Computed values

According to r2SCAN-D4/SMD//B3LYP-D4, H₃O⁺-assisted hydrolysis of Ti(OH)₃–OTi(OH)₃ (a cluster mimicking TiO₂) at the Ti–O bond in water (+1 explicit H2O, [etchant] = 1 M, hydrolytic route) (remark: this method missed its lab check; the change with temperature is unreliable; the metal has fewer neighbors than in many solids, so may react far more easily than its film; the metal may hold too few waters; with so few waters the barrier may be far off; ωB97M-V's barriers on metals are below measured ones; forms with a further bridge, which can be much lower, were left out) has a log10 k (Eyring, per bond, k in s⁻¹, 80 °C, 1 M etchant) of 4.0 and a log10 k (Eyring, per bond, k in s⁻¹, 160 °C, 1 M etchant) of 5.4.
According to rev-vdW-DF2//r2SCAN+rVV10, the etch step ClF3(g) → ClF2 (near the surface, with no covalent bond to it) + F (on 1 Se), where the ClF2 is held as an anion (ClF3 breaking its Cl-F bond) on monolayer WSe2 (cell area 1.51 nm²) (remark: not checked against measurements) has an energy of adsorption before reaction (negative = favourable) of -0.51 eV and an E(product) − E(separated reactants) of -0.73 eV.
At the r2SCAN+rVV10 on rescaled r2SCAN geometries level, P at a vacancy trap on the Os sublattice of cubic AlOs in Pm-3m, cubic (P coordinated by 7 Os and 4 Al, one Al displaced from its site onto the Os sublattice, vacancy formation energy included, P from PH₃ with H₂ as by-product, removed Os referenced to elemental Os) (remark: not checked against measurements) shows a dissolution energy neglecting zero-point vibrations of 0.19 eV and a solution energy including r2SCAN zero-point energy of 0.00 eV.
At the DFT-HSE06 level, Pb on Ga's site in wurtzite GaN in P63mc (charge 0, spin 1/2, about C3v symmetry, nucleus: Ga with 4 N at 1.93 to 1.95 Å, 6.78 Å from the atom with the most spin, mean of 6 alike) (remark: the isotropic part lacks core polarization) shows a ⁶⁹Ga A-tensor eigenvalue of least magnitude of 6.92 MHz, a gallium-69 hyperfine parameter along the principal axis of second-strongest coupling of 6.96 MHz and a gallium-69 hyperfine parameter along the principal axis of strongest coupling of 8.05 MHz.
At the r2SCAN on HSE06 geometries level, magnesium replacing titanium adjacent to magnesium replacing titanium in rutile O₂Ti in P4₂/mnm, tetragonal (charge -1, spin 1/2, about C1 symmetry, nucleus: O with 1 O at 1.32 Å, 2 Mg at 2.03 to 2.25 Å and 1 Ti at 2.56 Å, 1.32 Å from the atom with the most spin) (remark: this charge is never the stable one; the sign means little, as η is near 1) shows a quadrupolar coupling constant χ of oxygen-17 of 15.5 MHz.
According to r2SCAN on HSE06 geometries, titanium replacing hafnium adjacent to magnesium replacing hafnium in HfO₄Zr in Pc, monoclinic (polar orthorhombic phase, Hf and Zr in alternate (001) planes, charge -1, spin 1/2, about C1 symmetry, nucleus: O with 1 Ti at 1.78 Å, 1 Zr at 2.22 Å and 1 Mg at 2.34 Å, 2.71 Å from the atom with the most spin) (remark: this charge is never the stable one) has a quadrupolar coupling constant χ of oxygen-17 of -0.67 MHz and a site spin magnetisation (Voronoi-cell integration) of 0.038 electrons.
According to ωB97M-V//r2SCAN+rVV10, the ligand transfer Cl* + CF3COOH → CF3COO* + HCl, which hands CF3COO to a top Hf atom (originally bonded to 4 O and 3 Cl) on Cl-covered monoclinic HfO₂(-111), 9.2 Cl atoms/nm² (1.31 nm² supercell) (remark: r2SCAN+rVV10 missed its lab check on barriers; a lower path may exist; includes the strain of a crowded layer) has a barrier height measured from the adsorbed state of 1.63 eV, a transition state energy with respect to the separated reactants of 1.08 eV and a maximum energy climb along the path through desorption, from any state to a later one of 1.63 eV.
According to HISS, phosphorus replacing silicon adjacent to phosphorus replacing silicon in low quartz (O₂Si) (μ_tot(q = +2) = 0 μB, μ_tot(q = +1) = 1 μB) (remark: one charge is never the lowest (negative U); the pair isn't bound at some charges; this method missed its lab check) has an ε(+/2+) − Ev of 5.61 eV and an Ec − ε(+/2+) of 3.37 eV.
At the HSE06 ΔSCF on r2SCAN geometries level, an In atom (neighbours O at 2.05, 2.12, 2.15, 2.15, 2.25 and 2.28 Å; nearest metal Zn at 3.18 Å) in amorphous In-Zn-O with In:Zn = 5:1 (quenched, defect-free, sample ID 6) (remark: not checked against measurements; a learned potential made the glass) shows a core-electron binding energy shift ΔCEBE of In 3d from the In mean in the defect-free film of -0.34 eV.
According to r2SCAN+rVV10, a 3-atom Bi cluster on Si(111), with one CH3 on each top Si atom (lowest form found, unreacted with the surface) (remark: this method missed its lab check) has an energy per atom to break the cluster up completely into isolated adatoms on the surface of 1.44 eV, a ΔE for detaching one adatom to infinite separation on the surface of 2.14 eV and a binding energy per atom relative to free atoms (positive = bound) of 1.60 eV.
According to r2SCAN+rVV10, the reaction Cu* + Cl* + CH3SH(g) → Cu vacancy + Cu(SCH3)(g) + HCl(g) at a top Cu atom (originally bonded to 3 Cl) on (110) CuCl surface (1.60 nm² supercell) (remark: this method missed its lab check on which materials etch; the whole slab distorted, so it may not be the real surface) has an energy change of the overall reaction per etched atom of 3.35 eV.
According to ωB97M-V/SMD//B3LYP-D4 with 12 explicit outer waters, the ligand-exchange equilibrium [WO(OH)₃(H₂O)₂] + H₄SiO₄ ⇌ [WO(H₃SiO₄)(OH)₂(H₂O)₂] + H₂O in water (ligand, in any protonation state: silicate) (remark: not checked against measurements, and ωB97M-V/SMD's mean absolute error on binding constants is 2.5 log units) has a log10 equilibrium constant (25 °C) of 1.3 and a ΔG°_rxn(25 °C) of -7.6 kJ/mol.